## w-AlN, Tc substituting for Al, charge +2, spin 1, about C3v symmetry, nucleus: N with 4 Al at 1.87 to 1.90 Å, 3.7 Å from the atom with the most spin, mean of 6 alike
PBEsol on HSE06 geometries results
¹⁴N isotropic hyperfine coupling constant: 0.51 MHz
nitrogen-14 anisotropic hyperfine parameter (A∥ − a)/2: 0.16 MHz
e²Qq/h (¹⁴N): 0.05 MHz
spin-up minus spin-down electron count in the atom's Voronoi cell: 0.006 electrons